GaAlNSb (P3m1, trigonal) by DFT (PBEsol) → formation enthalpy -0.1 eV/atom
Cd2AsBr (P3m1) by AM05 → formation enthalpy -0.3 eV/atom
Ga2GeSiO7 (Cm, monoclinic) by r2SCAN meta-GGA (remark: doubtful: it includes the strain energy of another functional's geometry) → formation enthalpy -2.2 eV/atom
Ni2ZnCu (Fm-3m, cubic) by r2SCAN meta-GGA → formation enthalpy -0.1 eV/atom